Simulation summary

L12 NbRu3 in Pm-3m, -1.6% biaxial strain in the (001) plane by PBEsol -> density of states N(E) averaged over approximately EF ± 0.2 eV 1.083 states/eV per atom, average Fermi velocity 4.925 10⁵ m/s, elastic strain energy 9.403 meV/atom, mean in-plane stress σ∥ (positive = tensile) -6.827 GPa